DFT results

r²SCAN+rVV10 predicts that AgCuGeHgSe4 [I-4] (at a temperature of 300 K) has a frequency below which phonons contribute 50% of κL of 28 cm-1 and a frequency below which phonons contribute 90% of κL of 92 cm-1.
r2SCAN predicts that AuO [C2/c] (at a temperature of 300 K) has a frequency at 50% cumulative lattice thermal conductivity for 100 nm grains of 83 cm-1 and a frequency at 90% cumulative lattice thermal conductivity for 100 nm grains of 177 cm-1.
r2SCAN gives N6Ta5 [P63/mcm] (at a temperature of 600 K) (remark: metallic, and in good metals electrons carry most of the heat; by r2SCAN, their part is 5.3 W/(m K) at 300 K; the lattice part leaves out scattering by electrons, so may be too high) a lattice heat conductivity of 4.7 W m-1 K-1, an isotopically pure lattice thermal conductivity of 4.7 W m-1 K-1, a lattice thermal conductivity at a grain size of 100 nm of 3.7 W m-1 K-1, a lattice thermal diffusivity of 1.4 mm²/s, a constant-volume volumetric heat capacity ρc_v of 3.44 MJ/(m³ K) and a heat-capacity-weighted anharmonic phonon linewidth as a percentage of frequency of 2.4.
In the lab, SiO2 (P3221) shows a Debye temperature of 572 K (α, calorimetric, from low-temperature specific heat). r2SCAN predicts that α-quartz silica has a maximum phonon frequency of 1243 cm-1, a highest zone-center longitudinal optical phonon frequency of 1243 cm-1, an average phonon frequency ⟨ω⟩ of 567 cm-1, a Debye temp. (from avg. phonon frequency) of 1087 K, a width of the widest forbidden frequency range between phonon bands of 218 cm-1 and a vibrational energy at 0 K of 105.4 meV per atom.